| Crystal | Space group | Functional | Energy of formation [eV/atom] |
|---|---|---|---|
| Ba$_{2}$Sb$_{2}$O$_{5}$ | Pnma | r²SCAN | -2.3 |
| BaIn2Se4 | Fddd | r2SCAN+rVV10 | -1.3 |
| La2Ag5Al5 | Pmmm | GGA-PBEsol | -0.4 |
| Sc$_{16}$Ge$_{7}$SbSe$_{32}$ | P$\bar{4}$3m | HSEsol | -1.4 |
| Zr3CoSi3 | C2/m | r²SCAN | -0.9 |
| Sc$_{10}$Ge$_{3}$Sb$_{3}$ | Amm2 | r2SCAN+rVV10 | -0.9 |
| Ba$_{2}$CrSbO$_{6}$ | P6$_{3}$/mmc | r²SCAN | -2.5 |
| SrAlSi | P-6m2 | r2SCAN+rVV10 | -0.5 |
| CdZn8Fe3(PO4)8 | P-1 | r2SCAN+U | -2.2 |
| Ti2AlSi3 | Amm2 | r²SCAN | -0.6 |
| FeP$_{4}$ | C222$_{1}$ | r²SCAN | -0.3 |
| Ag$_{8}$InGa$_{7}$O$_{16}$ | P1 | r2SCANh | -1.3 |